Calculated properties

When SrTl2Se2O8 in #166 is calculated with GGA-PBEsol, the ΔH_f is -1.26 eV/atom.